Simulation summary

Formula & Space group & Case & Functional & Result & expt. \\
\hline
orthorhombic NdCrO$_3$ & - & - & r2SCAN linear response, Monte Carlo & Néel point calculated by the linear-response method 173 K & Néel temperature 224 K (perovskite) \\
BiBeCl$_5$ & P2$_1$/c, no. 14 & - & r2SCAN+rVV10 & density ρ 3.71 g/cc; E$_{compound}$ − E$_{competing}$ phases 58 meV/atom; cohesive energy (E$_{coh}$) 3.23 eV atom⁻¹ & - \\
Al$_3$PSe$_3$ & Pc, no. 7 & - & r2SCAN meta-GGA & density ρ 3.49 g/cc; E$_{compound}$ − E$_{competing}$ phases 11 meV/atom; cohesive energy (E$_{coh}$) 4.03 eV atom⁻¹ & - \\
RuNa$_2$SbO$_6$ & R$\bar{3}$ & - & r2SCAN meta-GGA & volume 12.6 Å³ per atom & - \\
CsBiHf$_2$O$_6$ & Pmc2$_1$, no. 26 & compare: mixture & PBEsol against the same mixture & ΔE vs. competing-phase mixture (PBEsol) 27 meV/atom & - \\
MnSb2S4 & Ibam & - & r2SCAN+rVV10 & density ρ 3.84 g/cc; E$_{compound}$ − E$_{competing}$ phases 92 meV/atom; cohesive energy (E$_{coh}$) 3.50 eV atom⁻¹ & MnSb2S4 (Pnma): density 4.512 g/cm³ (single crystal, 295 K, X-ray density, single-crystal X-ray diffraction) \\
KRh$_3$GeAs$_2$ & Immm, no. 71 & - & the learned potential PET-MAD, at its own relaxed structure and not DFT's & equilibrium volume predicted by a machine-learned interatomic potential 23.22 Å³ per atom; formation energy ΔE$_f$ predicted by a machine-learned interatomic potential (MLIP) for its own relaxed structure -0.581 eV atom⁻¹; energy relative to competing phases after MLIP-only relaxation 89 meV/atom & - \\
CuInF6 & R-3 & - & r2SCAN meta-GGA & density ρ 4.87 g/cc; E$_{compound}$ − E$_{competing}$ phases 9 meV/atom; cohesive energy (E$_{coh}$) 3.67 eV atom⁻¹ & - \\